Simulation summary

A Cl$_\text{i}$ center in ordered Cd$_{0.5}$Zn$_{0.5}$GeP$_{2}$ (I$\bar{4}$) was studied in the study of a defect (r2SCAN, against HSE06's band edges), where its energy of formation of the defect with the Fermi energy at the gap centre, in the growth limit that favours it equals 3.39 eV and its interstitial E$_{f}$ at E$_{F}$ = E$_{g}$/2 (elemental chemical potential) equals 1.62 eV.

Within the study of a defect (r2SCAN+rVV10, against HSE06's band edges), a C$_\text{As}$ center in ordered InSb$_{0.5}$As$_{0.5}$ (P$\bar{4}$m2) is found to have an energy of formation of the defect with the Fermi energy at the gap centre, in the growth limit that favours it of 2.83 eV.

A H$_\text{i}$ center in ZrMoO$_{5}$ (C2/c) was studied in the study of a defect (r2SCAN, against HSE06's band edges, with one trapped carrier's self-interaction removed), where its energy of formation of the defect with the Fermi energy at the gap centre, in the growth limit that favours it equals -1.05 eV.

A Si$_\text{S}$ center in 15R-zinc sulfide (R3m) was studied in the study of a defect (r2SCAN, against HSE06's band edges), where its energy of formation of the defect with the Fermi energy at the gap centre, in the growth limit that favours it equals 2.94 eV.

Interstitial F in BaBi2O6 (P-31m) was studied in the study of a defect (r2SCAN, against HSE06's band edges), where its energy of formation of the defect with the Fermi energy at the gap centre, in the growth limit that favours it equals 1.47 eV and its interstitial E$_{f}$ at E$_{F}$ = E$_{g}$/2 (elemental chemical potential) equals -1.55 eV.

A Ni$_\text{i}$ center in Ag$_{2}$CdSiTeSe$_{3}$ (Cm) was studied in the study of a defect (r2SCAN+rVV10, against HSE06's band edges), where its energy of formation of the defect with the Fermi energy at the gap centre, in the growth limit that favours it equals 1.44 eV and its interstitial E$_{f}$ at E$_{F}$ = E$_{g}$/2 (elemental chemical potential) equals 0.99 eV.

Within the study of a defect (r2SCAN+rVV10, against HSE06's band edges), a Cd$_\text{Al}$ center in AgMg$_{2}$AlTe$_{4}$ (I$\bar{4}$2m) is found to have an energy of formation of the defect with the Fermi energy at the gap centre, in the growth limit that favours it of 0.18 eV.

A Hg$_\text{In}$ center in InGa$_{2}$As$_{3}$ (Cc) was studied in the study of a defect (r2SCAN+rVV10, against HSE06's band edges), where its energy of formation of the defect with the Fermi energy at the gap centre, in the growth limit that favours it equals 0.51 eV and its formation energy of the defect on its preferred site (Fermi level at midgap, most favourable chemical potentials) equals 0.51 eV.

A Hg$_\text{Bi}$ center in Y$_{3}$BiO$_{6}$ (R$\bar{3}$) was studied in the study of a defect (r2SCAN, against HSE06's band edges), where its energy of formation of the defect with the Fermi energy at the gap centre, in the growth limit that favours it equals -0.64 eV.

An As$_\text{Se}$ center in Re$_{3}$Se$_{4}$Br (P2$_{1}$/c) was studied in the study of a defect (r2SCAN+rVV10, against HSE06's band edges), where its energy of formation of the defect with the Fermi energy at the gap centre, in the growth limit that favours it equals 0.50 eV.

A S$_\text{i}$ center in Ca$_{3}$MgO$_{4}$ (Cmmm) was studied in the study of a defect (r2SCAN, against HSE06's band edges), where its energy of formation of the defect with the Fermi energy at the gap centre, in the growth limit that favours it equals 3.62 eV and its interstitial E$_{f}$ at E$_{F}$ = E$_{g}$/2 (elemental chemical potential) equals 2.78 eV.

Within the study of a defect (r2SCAN, against HSE06's band edges), a Cr$_\text{Si}$ center in Cu$_{2}$ZnSiTe$_{2}$S$_{2}$ (C2) is found to have an energy of formation of the defect with the Fermi energy at the gap centre, in the growth limit that favours it of 1.09 eV.

Within the study of a defect (r2SCAN, against HSE06's band edges), interstitial Ni in YTa3N6 (P21/m) is found to have an energy of formation of the defect with the Fermi energy at the gap centre, in the growth limit that favours it of 1.18 eV and an interstitial E$_{f}$ at E$_{F}$ = E$_{g}$/2 (elemental chemical potential) of 1.18 eV.

Interstitial Mg in Ca3Si2O7 (P21/c) was studied in the study of a defect (r2SCAN, against HSE06's band edges), where its energy of formation of the defect with the Fermi energy at the gap centre, in the growth limit that favours it equals 1.00 eV and its interstitial E$_{f}$ at E$_{F}$ = E$_{g}$/2 (elemental chemical potential) equals -0.41 eV.

Interstitial Pt in Fe3Al2Si3 (P-1) was studied in the study of a defect (r2SCAN, against HSE06's band edges), where its energy of formation of the defect with the Fermi energy at the gap centre, in the growth limit that favours it equals 4.12 eV and its interstitial E$_{f}$ at E$_{F}$ = E$_{g}$/2 (elemental chemical potential) equals 1.75 eV.

A Sb$_\text{Se}$ center in GeAs$_{2}$Se$_{4}$ (R$\bar{3}$m) was studied in the study of a defect (r2SCAN+rVV10, against HSE06's band edges), where its energy of formation of the defect with the Fermi energy at the gap centre, in the growth limit that favours it equals 0.23 eV.

Within the study of a defect (r2SCAN, against HSE06's band edges, with one trapped carrier's self-interaction removed), a Na$_\text{Mg}$ center in forsterite (magnesium orthosilicate) (Pnma) is found to have an energy of formation of the defect with the Fermi energy at the gap centre, in the growth limit that favours it of 0.16 eV.

An Al$_\text{i}$ center in CoSb2-type iridium pernitride was studied in the study of a defect (r2SCAN, against HSE06's band edges), where its energy of formation of the defect with the Fermi energy at the gap centre, in the growth limit that favours it equals 7.80 eV and its interstitial E$_{f}$ at E$_{F}$ = E$_{g}$/2 (elemental chemical potential) equals 4.54 eV.

A H$_\text{i}$ center in ordered Ga$_{0.2}$Al$_{0.8}$Sb (Imm2) was studied in the study of a defect (r2SCAN+rVV10, against HSE06's band edges), where its energy of formation of the defect with the Fermi energy at the gap centre, in the growth limit that favours it equals 1.69 eV.

A Ni$_\text{i}$ center in ordered Mg$_{0.5}$Zn$_{0.5}$S (P$\bar{4}$m2) was studied in the study of a defect (r2SCAN, against HSE06's band edges), where its energy of formation of the defect with the Fermi energy at the gap centre, in the growth limit that favours it equals 1.63 eV and its interstitial E$_{f}$ at E$_{F}$ = E$_{g}$/2 (elemental chemical potential) equals 1.63 eV.

A Cu$_\text{i}$ center in ordered MgTe$_{0.5}$Se$_{0.5}$ (R3m) was studied in the study of a defect (r2SCAN+rVV10, against HSE06's band edges, with one trapped carrier's self-interaction removed), where its energy of formation of the defect with the Fermi energy at the gap centre, in the growth limit that favours it equals 1.02 eV and its interstitial E$_{f}$ at E$_{F}$ = E$_{g}$/2 (elemental chemical potential) equals 1.02 eV.

A C$_\text{i}$ center in stannite-type CZTS was studied in the study of a defect (r2SCAN, against HSE06's band edges), where its energy of formation of the defect with the Fermi energy at the gap centre, in the growth limit that favours it equals 3.93 eV and its interstitial E$_{f}$ at E$_{F}$ = E$_{g}$/2 (elemental chemical potential) equals 3.93 eV.

A Cd$_\text{i}$ center in Sr$_{6}$Si$_{2}$O (P2$_{1}$/c) was studied in the study of a defect (r2SCAN, against HSE06's band edges), where its energy of formation of the defect with the Fermi energy at the gap centre, in the growth limit that favours it equals 1.71 eV and its interstitial E$_{f}$ at E$_{F}$ = E$_{g}$/2 (elemental chemical potential) equals 0.99 eV.

An Au$_\text{i}$ center in gallium nitride was studied in the study of a defect (r2SCAN, against HSE06's band edges, with one trapped carrier's self-interaction removed), where its energy of formation of the defect with the Fermi energy at the gap centre, in the growth limit that favours it equals 7.53 eV and its interstitial E$_{f}$ at E$_{F}$ = E$_{g}$/2 (elemental chemical potential) equals 7.37 eV.

Within the study of a defect (r2SCAN+rVV10, against HSE06's band edges), N vacancy in ZnHfN2 (P3m1) is found to have an energy of formation of the defect with the Fermi energy at the gap centre, in the growth limit that favours it of 2.07 eV.

Within the study of a defect (r2SCAN, against HSE06's band edges), a Cd$_\text{i}$ center in BeCdGe$_{2}$As$_{4}$ (I$\bar{4}$) is found to have an energy of formation of the defect with the Fermi energy at the gap centre, in the growth limit that favours it of 2.94 eV and an interstitial E$_{f}$ at E$_{F}$ = E$_{g}$/2 (elemental chemical potential) of 2.79 eV.

Within the study of a defect (r2SCAN, against HSE06's band edges), interstitial O in Sc2Se2S (C2/m) is found to have an energy of formation of the defect with the Fermi energy at the gap centre, in the growth limit that favours it of 1.97 eV and an interstitial E$_{f}$ at E$_{F}$ = E$_{g}$/2 (elemental chemical potential) of -1.26 eV.

Within the study of a defect (r2SCAN+rVV10, against HSE06's band edges), a Zn$_\text{In}$ center in CdIn$_{2}$SiAs$_{4}$ (I$\bar{4}$2m) is found to have an energy of formation of the defect with the Fermi energy at the gap centre, in the growth limit that favours it of 0.29 eV.

Interstitial F in Bi3Te2S (P-3m1) was studied in the study of a defect (r2SCAN+rVV10, against HSE06's band edges), where its energy of formation of the defect with the Fermi energy at the gap centre, in the growth limit that favours it equals 0.10 eV and its interstitial E$_{f}$ at E$_{F}$ = E$_{g}$/2 (elemental chemical potential) equals -3.46 eV.

Within the study of a defect (r2SCAN, against HSE06's band edges, with one trapped carrier's self-interaction removed), a Ge$_\text{Mo}$ center in Sr$_{3}$MoO$_{6}$ (R$\bar{3}$) is found to have an energy of formation of the defect with the Fermi energy at the gap centre, in the growth limit that favours it of 2.93 eV.

Within the study of a defect (r2SCAN, against HSE06's band edges), O vacancy in MgZn7O8 (Cm) is found to have an energy of formation of the defect with the Fermi energy at the gap centre, in the growth limit that favours it of 0.39 eV.

Within the study of a defect (r2SCAN+rVV10, against HSE06's band edges, with one trapped carrier's self-interaction removed), a Na$_\text{Cd}$ center in Cd$_{3}$BeSe$_{4}$ (P$\bar{4}$3m) is found to have an energy of formation of the defect with the Fermi energy at the gap centre, in the growth limit that favours it of 0.53 eV.